Computed values

A sheet of PdSnS4 in P2/m, monoclinic (2 layers) was studied in r²SCAN+D3(BJ), where its cleavage energy Ecl equals 0.38 J/m².
Within GGA-PBEsol, a (110) film of Ba2MgAu (about 8 Å thick (on the ordered crystal's own axes)) is found to have a work function Φ of 2.50 eV.
the (100) Ta4Co5 surface in I4/mmm, tetragonal (4.0 Å film) was studied in MVS, where its near-Fermi-level density of states (DOS, window half-width ≈ 0.2 eV) equals 1.082 states/eV per atom, its spin polarization P close to the Fermi level equals -33.03 % and its highest spin moment of any atom equals 1.802 μ_B.
Within rev-vdW-DF2, a zirconium dopant on a calcium site in CaIr2Sn2 in Cmme, orthorhombic (1 in 6) is found to have a near-Fermi-level density of states (DOS, window half-width ≈ 0.4 eV) of 0.443 states/eV per atom.
Within r²SCAN+SOC, the (110) Ta5Mo4Pt surface in P4/mmm, tetragonal (6.8 Å film) (remark: doubtful: it includes the strain energy of another functional's geometry) is found to have a specific surface energy of 2.79 J/m².
A cadmium dopant on a calcium site in Ca2MgPd3Sb4 in P-4m2, tetragonal (1 in 8) was studied in GGA-PBEsol, where its near-Fermi-level density of states (DOS, window half-width ≈ 0.4 eV) equals 0.365 states/eV per atom.
A selenium dopant on a tellurium site (6-fold site) in Bi2Te3-type indium(III) telluride (1 in 21) was studied in HSE06+D3(BJ), where its near-Fermi-level density of states (DOS, window half-width ≈ 0.4 eV) equals 0.192 states/eV per atom.
Within r²SCAN, a bismuth dopant on a tellurium site in ordered Mg0.25Cd0.75Te in P-43m, cubic (1 in 16) (remark: doubtful) is found to have a M_tot per cell of 1 μ_B and a highest spin moment of any atom of 0.217 μ_B.
Within GGA-PBEsol, ordered Hf0.75Zr0.25SeH2 in R3m, rhombohedral is found to have a C44 of 55.44 GPa, a maximum phonon frequency at Γ (simulation cell) of 1408 1/cm, an energy of mixing ΔE_mix (reference states: HfSeH2 and ZrSeH2, both in space group R3m) of -0.511 meV per atom, a Poisson's ratio from the Hill-averaged bulk and shear moduli of 0.228, a longitudinal sound velocity vl (polycrystalline) of 5.038 km/s and a vt (polycrystal) of 2.992 km/s.
Within r²SCAN+D3(BJ), a bismuth dopant on a hafnium site (site 1 of 2) in Hf4TaSe10 in P-3m1, trigonal (25% Bi) is found to have a cell length a of 3.732 angstrom, a cell parameter along the c axis of 31.37 angstrom, an average distance from the dopant site to its 6 nearest neighbors of 2.823 angstrom and a relative change in volume per atom of 2.750 %.
Within r²SCAN, the (001) surface of TlFeBr4 in Pnna (15.2 Å film) (remark: not the ground state) is found to have a specific surface energy of 0.06 J/m².
the (11-20) SrHgPb surface in P6_3mc, hexagonal (10.0 Å film) was studied in HSE, where its computed direct band gap equals 0.199 eV.